First-principles data

Q: What does GGA-PBEsol give for Ni<sub>2</sub>Al (space group Fm-3m, cubic)?
A: The theoretical density is 6.11 g/cm^3, the ΔE vs. competing phases is 484 meV per atom and the density of states at the Fermi level is 0.30 per eV per atom.

Q: What does r²SCAN+rVV10 give for Ta<sub>3</sub>W<sub>4</sub>GeSi<sub>13</sub> (space group I4mm, tetragonal)?
A: The theoretical density is 9.77 g/cm^3, the ΔE vs. competing phases is 46 meV per atom, the cohesion energy is 6.31 eV/atom and the density of states at the Fermi level is 0.18 per eV per atom.

Q: What does r²SCAN+rVV10 give for NbO<sub>2</sub>I (space group Cm, monoclinic)?
A: The theoretical density is 4.79 g/cm^3, the ΔE vs. competing phases is 217 meV per atom and the cohesion energy is 5.50 eV/atom.

Task: estimate the r²SCAN result for Na<sub>2</sub>PtIn (space group P6<sub>3</sub>/mmc, hexagonal).
Answer: theoretical density 6.60 g/cm^3, ΔE vs. competing phases 10 meV per atom, cohesion energy 2.93 eV/atom and density of states at the Fermi level 0.39 per eV per atom

Q: What does r²SCAN give for HfIrSn (space group P-62m, hexagonal)?
A: The theoretical density is 14.28 g/cm^3, the ΔE vs. competing phases is 43 meV per atom, the cohesion energy is 6.33 eV/atom and the density of states at the Fermi level is 0.17 per eV per atom.

Q: What does r²SCAN give for Cs4Mg3Br4Cl6 (space group Cmce)?
A: The theoretical density is 3.39 g/cm^3, the ΔE vs. competing phases is 9 meV per atom and the cohesion energy is 3.36 eV/atom.

Q: What does r²SCAN give for VO(AsO4) (space group C2)?
A: The theoretical density is 4.00 g/cm^3, the ΔE vs. competing phases is 12 meV per atom and the cohesion energy is 4.96 eV/atom.

Task: estimate the r²SCAN+U result for Fe<sub>2</sub>F<sub>5</sub> (space group P-1, triclinic).
Answer: theoretical density 3.34 g/cm^3 and ΔE vs. competing phases 68 meV per atom

Q: What does r²SCAN+U give for Cu3Mn3O8 (space group P43212)?
A: The theoretical density is 5.61 g/cm^3 and the ΔE vs. competing phases is 8 meV per atom.

Q: What does r²SCAN+U give for PdCr2F8 (space group P-1)?
A: The theoretical density is 4.14 g/cm^3 and the ΔE vs. competing phases is 31 meV per atom.

Task: estimate the r²SCAN+rVV10 result for CaAl3(NO2)F12 (space group Cmcm).
Answer: theoretical density 2.44 g/cm^3, ΔE vs. competing phases 24 meV per atom and cohesion energy 5.05 eV/atom

Q: What does rev-vdW-DF2 give for hexagonal ditungsten trinitride?
A: The theoretical density is 12.08 g/cm^3, the ΔE vs. competing phases is 355 meV per atom and the density of states at the Fermi level is 0.41 per eV per atom.

Task: estimate the r²SCAN+rVV10 result for Cs<sub>4</sub>GeSe<sub>4</sub> (space group P-43n, cubic).
Answer: theoretical density 4.25 g/cm^3, ΔE vs. competing phases -31 meV per atom and cohesion energy 3.23 eV/atom

Q: What does r²SCAN+rVV10 give for scandium oxyiodide (space group I4/m, tetragonal)?
A: The theoretical density is 4.68 g/cm^3, the ΔE vs. competing phases is 130 meV per atom and the cohesion energy is 5.55 eV/atom.

Q: What does r²SCAN give for Hf<sub>8</sub>C<sub>4</sub>N<sub>3</sub> (space group C2/m, monoclinic)?
A: The theoretical density is 13.05 g/cm^3, the ΔE vs. competing phases is 0 meV per atom, the cohesion energy is 7.80 eV/atom and the density of states at the Fermi level is 0.21 per eV per atom.

Task: estimate the r²SCAN result for ScMoReC<sub>3</sub> (space group P6<sub>3</sub>mc, hexagonal).
Answer: theoretical density 9.49 g/cm^3, ΔE vs. competing phases 29 meV per atom, cohesion energy 7.00 eV/atom and density of states at the Fermi level 0.23 per eV per atom

Q: What does LDA give for MgPdAs (space group F-43m, cubic)?
A: The theoretical density is 6.44 g/cm^3, the ΔE vs. competing phases is 39 meV per atom and the density of states at the Fermi level is 0.44 per eV per atom.

Task: estimate the r²SCAN+D4 result for molybdenum dioxide (space group P6<sub>3</sub>/mmc, hexagonal).
Answer: theoretical density 6.24 g/cm^3 and ΔE vs. competing phases 90 meV per atom
In the lab, MoO2 (P21/c) shows a density of 6470 kg/m³, or 6.47 g/cm³ (298 K).

Q: What does r²SCAN give for YThB<sub>5</sub> (space group P-1, triclinic) (non-spin-polarized)?
A: The theoretical density is 6.75 g/cm^3, the cohesion energy is 6.46 eV/atom and the density of states at the Fermi level is 0.242 per eV per atom.

Q: What does r²SCAN give for Ga3GeSbAs2 (space group Imm2)?
A: The theoretical density is 5.37 g/cm^3, the ΔE vs. competing phases is 47 meV per atom and the cohesion energy is 3.23 eV/atom.

Task: estimate the r²SCAN+rVV10 result for CuZn<sub>2</sub>GaS<sub>4</sub> (space group I-4, tetragonal).
Answer: theoretical density 4.32 g/cm^3, ΔE vs. competing phases 5 meV per atom and cohesion energy 3.69 eV/atom

Task: estimate the r²SCAN result for Sr<sub>21</sub>La<sub>6</sub>O<sub>26</sub> (space group Imm2, orthorhombic).
Answer: theoretical density 5.50 g/cm^3, ΔE vs. competing phases 71 meV per atom, cohesion energy 5.43 eV/atom and density of states at the Fermi level 0.06 per eV per atom

Task: estimate the r²SCAN+rVV10 result for AgAsSe<sub>2</sub> (space group R-3, rhombohedral).
Answer: theoretical density 5.93 g/cm^3, ΔE vs. competing phases -5 meV per atom and cohesion energy 3.05 eV/atom

Q: What does r²SCAN give for L10 CoPt?
A: The theoretical density is 15.79 g/cm^3, the ΔE vs. competing phases is 3 meV per atom, the cohesion energy is 5.31 eV/atom and the density of states at the Fermi level is 0.70 per eV per atom.
Experimentally, CoPt (phase not stated) has a density of 15.74 g/cm³ (annealed, partially ordered).

Q: What does r²SCAN give for Bi2Ru2O7 (space group Fd-3m)?
A: The theoretical density is 8.82 g/cm^3, the ΔE vs. competing phases is 8 meV per atom, the cohesion energy is 4.59 eV/atom and the density of states at the Fermi level is 0.24 per eV per atom.

Q: What does r²SCAN+rVV10 give for Ge8Se7S (space group P-1)?
A: The theoretical density is 5.18 g/cm^3, the ΔE vs. competing phases is 30 meV per atom and the cohesion energy is 3.62 eV/atom.

Task: estimate the r²SCAN result for TaO2Br (space group Im-3).
Answer: theoretical density 5.69 g/cm^3, ΔE vs. competing phases 44 meV per atom and cohesion energy 6.21 eV/atom

Task: estimate the r²SCAN result for Na<sub>2</sub>Mg<sub>2</sub>Zn<sub>15</sub> (space group R-3m, rhombohedral).
Answer: theoretical density 5.77 g/cm^3, ΔE vs. competing phases 60 meV per atom, cohesion energy 1.51 eV/atom and density of states at the Fermi level 0.26 per eV per atom

Q: What does r²SCAN give for KBa3Ca12Nb16O48 (space group Fm-3)?
A: The theoretical density is 5.25 g/cm^3, the ΔE vs. competing phases is 57 meV per atom, the cohesion energy is 6.44 eV/atom and the density of states at the Fermi level is 0.28 per eV per atom.

Task: estimate the HSE06+D3 result for Na<sub>2</sub>BaBi<sub>2</sub> (space group R-3m, rhombohedral).
Answer: theoretical density 6.21 g/cm^3 and ΔE vs. competing phases 59 meV per atom

Q: What does r²SCAN give for Be<sub>2</sub>SeS (space group Pna2<sub>1</sub>, orthorhombic)?
A: The theoretical density is 3.38 g/cm^3, the ΔE vs. competing phases is 16 meV per atom and the cohesion energy is 4.33 eV/atom.

Q: What does r²SCAN+rVV10 give for Ag<sub>2</sub>Mg<sub>7</sub>Cd<sub>4</sub>I<sub>18</sub>Br<sub>6</sub> (space group P312, trigonal)?
A: The theoretical density is 5.02 g/cm^3, the ΔE vs. competing phases is 40 meV per atom and the cohesion energy is 2.64 eV/atom.